Simulation summary

| Crystal | Symmetry | System | Functional | Remark | Energy of substitution [eV] |
|---|---|---|---|---|---|
| CsRbAgSbCl6 | F-43m | Zn substituting for Sb, 1 in 4 | vdW-DF-C09 | doubtful | -1.0 |
| TaSiC2 | P3m1 | Nb substituting for Ta, 1 in 9 | PBEsol | - | 0.1 |
| TeSe5 | P1 | bismuth atom occupying a selenium lattice site (site 1 of 5), 1-in-25 replacement | RPBE | doubtful: it includes the strain energy of another functional's geometry | 0.2 |
| La5Pb3 | P63/mcm | Al substituting for Pb, 1 in 12 | r2SCAN | - | 1.4 |
| MoWSe4 | P-6m2 | bismuth atom occupying a selenium lattice site (next to 3 Mo), 1-in-16 replacement | LDA | doubtful: it includes the strain energy of another functional's geometry | 2.2 |
| InSb3Te6 | R3m | Cl substituting for Te (site 2 of 6), 1 in 24 | PBE+D3(BJ) | - | -0.5 |
| Pt4Te7S | P3 | Br substituting for Te (site 2 of 3), 1 in 21 | optB88-vdW | doubtful: it includes the strain energy of another functional's geometry | 0.1 |
| LiPd2Sn | Fm-3m | zinc atom occupying a lithium lattice site, 1-in-8 replacement | PET-OMat-S (machine-learned potential) | - | 0.5 |
| HfSSe | R3m | phosphorus atom occupying a selenium lattice site (site 2 of 2), 1-in-8 replacement | MACE-MPA-0 (machine-learned potential) | - | 1.9 |
| Ti5C2N3 | C2/m | O substituting for C, 1 in 6 | r2SCAN+D3(BJ)-ATM | - | -3.6 |
| In3Ga2Al3N8 | P3m1 | cadmium atom occupying a gallium lattice site (site 2 of 2), 1-in-6 replacement | r2SCAN | - | 3.3 |
| InCu3O2 | R-3m | mercury atom occupying an indium lattice site, 1-in-4 replacement | PET-OMat-S (machine-learned potential) | - | 0.4 |
| h-ScN | P6_3/mmc | carbon atom occupying a nitrogen lattice site, 1-in-16 replacement | SevenNet-l3i5 (machine-learned potential) | - | 3.5 |
| HfTi2NbN4 | P3m1 | zirconium atom occupying a titanium lattice site (site 1 of 2), 1-in-8 replacement | PBEsol | doubtful: it includes the strain energy of another functional's geometry | 0.1 |
| L12 Pt3In | - | gallium atom occupying an indium lattice site, 1-in-8 replacement | MACE-MPA-0 (machine-learned potential) | - | -0.2 |
| ZnAl2 | Immm | gallium atom occupying an aluminum lattice site, 1-in-18 replacement | LDA | doubtful: it includes the strain energy of another functional's geometry | 0.0 |
| Mg2ZnO3 | P-3m1 | indium atom occupying a magnesium lattice site (site 3 of 3), 1-in-16 replacement | PBEsol | - | 4.7 |
| InGaPAs | I2_12_12_1 | selenium atom occupying an arsenic lattice site, 1-in-8 replacement | r2SCAN | - | 0.5 |
| Cu2ZnGeTe4 | I-4 | gold atom occupying a zinc lattice site, 1-in-5 replacement | LDA | doubtful: it includes the strain energy of another functional's geometry | 0.8 |
| ScAlTa2O8 | Imm2 | phosphorus atom occupying an oxygen lattice site (site 1 of 4), 1-in-24 replacement | PBEsol | doubtful: it includes the strain energy of another functional's geometry | 8.6 |
| TiPBr | P3m1 | silicon atom occupying a phosphorus lattice site, 1-in-9 replacement | rVV10 | - | 2.3 |
| WTaSe2Te2 | P3m1 | antimony atom occupying a selenium lattice site (next to 3 W), 1-in-8 replacement | LDA | doubtful: it includes the strain energy of another functional's geometry | 1.7 |
| Mg4TeSe3 | R3m | bromine atom occupying a selenium lattice site (site 1 of 3), 1 in every 12, with -3% equibiaxial strain parallel to (0001) in the ordered crystal's frame | PBE+D3(BJ) | doubtful: it includes the strain energy of another functional's geometry | 1.5 |
| CdHgSeTe | P3m1 | aluminum atom occupying a cadmium lattice site, 1-in-9 replacement | PBE | - | -0.2 |